Calculated properties

amorphous SiO2 with 1.4 free OH per nm², one impact of a neutral 50 eV Ar atom, incident along the normal, aimed at a point 0.1 Å from the highest Si atom, on a line that passes 1.28 Å from O at the top and 1.96 Å from H 0.1 Å above the top, slab at 0 K | r2SCAN (remark: not checked against measurements; the slab is thin for this impact; one trajectory, not a mean; a learned potential made the glass) | E(relaxed slab) + E(departed species at rest) − E(initial slab) − E(free projectile): 4.90 eV